Computed values

We ran r²SCAN on Y2Ru2O7 (Fd-3m) and found that its crystal density is 6.25 g/cm³, its energy relative to competing phases is -19 meV/atom and its cohesive energy per atom is 6.16 eV/atom.
When YScS2 (R-3m) is calculated with r²SCAN, the crystal density is 4.24 g/cm³, the energy relative to competing phases is 20 meV/atom and the Fermi-level density of states is 0.49 per eV per atom.
We ran r²SCAN on Mn4N3 (I4/mmm) and found that its crystal density is 6.11 g/cm³, its energy relative to competing phases is 27 meV/atom and its Fermi-level density of states is 0.34 per eV per atom.
When CaMg9Al3 (C2/m) is calculated with r²SCAN, the crystal density is 1.97 g/cm³, the energy relative to competing phases is 34 meV/atom, the cohesive energy per atom is 2.23 eV/atom and the Fermi-level density of states is 0.40 per eV per atom.
We ran r²SCAN on CrNi3Sb4 (P-3m1) and found that its crystal density is 8.19 g/cm³, its energy relative to competing phases is 21 meV/atom, its cohesive energy per atom is 3.66 eV/atom and its Fermi-level density of states is 0.45 per eV per atom.
When Ag2HgGeSe2S2 (C2) is calculated with r²SCAN, the crystal density is 5.99 g/cm³, the energy relative to competing phases is 12 meV/atom and the cohesive energy per atom is 2.90 eV/atom.
When skutterudite NiP3 is calculated with r²SCAN, the crystal density is 4.25 g/cm³, the energy relative to competing phases is -6 meV/atom, the cohesive energy per atom is 4.04 eV/atom and the Fermi-level density of states is 0.48 per eV per atom. In experiments on it, the density is 4.16 g/cm³ (pycnometry).
When CaAlSiH (P3m1) is calculated with r²SCAN, the crystal density is 2.29 g/cm³, the energy relative to competing phases is 5 meV/atom and the cohesive energy per atom is 3.64 eV/atom.
When SrP3 (C2/m) is calculated with r2SCAN+rVV10, the crystal density is 3.40 g/cm³, the energy relative to competing phases is -43 meV/atom and the cohesive energy per atom is 3.95 eV/atom.
We ran r²SCAN on ZnCN2 (I-42d) and found that its crystal density is 3.35 g/cm³, its energy relative to competing phases is -131 meV/atom and its cohesive energy per atom is 4.81 eV/atom.
We ran r²SCAN on Sc2ZnN (P63/mmc) and found that its crystal density is 4.46 g/cm³, its energy relative to competing phases is 165 meV/atom, its cohesive energy per atom is 4.71 eV/atom and its Fermi-level density of states is 0.60 per eV per atom.
We ran r²SCAN on ordered Mg0.125Zn0.875O (Cm) and found that its crystal density is 5.36 g/cm³, its energy relative to competing phases is 12 meV/atom and its cohesive energy per atom is 3.96 eV/atom.
When orthorhombic SiAs2 (Pbam) is calculated with r2SCAN+rVV10, the crystal density is 4.23 g/cm³, the energy relative to competing phases is -29 meV/atom and the cohesive energy per atom is 3.75 eV/atom. Measurements on it find a density of 4.3 g/cm³.
We ran r2SCAN+rVV10 on ordered Rb0.5K0.5S (P-62m) and found that its crystal density is 2.46 g/cm³, its energy relative to competing phases is -3 meV/atom and its cohesive energy per atom is 3.09 eV/atom.
We ran r2SCAN+rVV10 on Cs2CuTaSe4 (Fddd) and found that its crystal density is 5.19 g/cm³, its energy relative to competing phases is -15 meV/atom and its cohesive energy per atom is 4.25 eV/atom.
When LiNi2Ir (Cmmm) is calculated with r²SCAN, the crystal density is 11.23 g/cm³, the energy relative to competing phases is 32 meV/atom, the cohesive energy per atom is 4.61 eV/atom and the Fermi-level density of states is 0.68 per eV per atom.
We ran r2SCAN+U on ferropseudobrookite (FeTi2O5) and found that its crystal density is 4.14 g/cm³ and its energy relative to competing phases is 2 meV/atom.
When RbSrI3 (Cmcm) is calculated with r2SCAN+rVV10, the crystal density is 4.15 g/cm³, the energy relative to competing phases is -1 meV/atom and the cohesive energy per atom is 3.30 eV/atom.
We ran r²SCAN on Ni2In-type Mg2Ge and found that its crystal density is 3.50 g/cm³, its energy relative to competing phases is 215 meV/atom, its cohesive energy per atom is 2.57 eV/atom and its Fermi-level density of states is 0.26 per eV per atom. Experimentally, Mg2Ge (antifluorite, Fm-3m) has a density of 3.08 g/cm³.
When LiMnIrH6 (F-43m) is calculated with r²SCAN, the crystal density is 6.04 g/cm³, the energy relative to competing phases is -68 meV/atom and the cohesive energy per atom is 3.23 eV/atom.
We ran r2SCAN+U on Sr3Ni2O5 (Immm) and found that its crystal density is 5.64 g/cm³ and its energy relative to competing phases is 96 meV/atom.
We ran r²SCAN on Fe9Co2 (C2/m) and found that its crystal density is 8.11 g/cm³, its energy relative to competing phases is 19 meV/atom, its cohesive energy per atom is 4.76 eV/atom and its Fermi-level density of states is 0.49 per eV per atom.
We ran r²SCAN on MnOs (Pmma) and found that its crystal density is 15.12 g/cm³, its energy relative to competing phases is 47 meV/atom, its cohesive energy per atom is 5.70 eV/atom and its Fermi-level density of states is 0.66 per eV per atom.
We ran r2SCAN+U on RbMnF4 (P2_1/c) and found that its crystal density is 3.90 g/cm³ and its energy relative to competing phases is -23 meV/atom.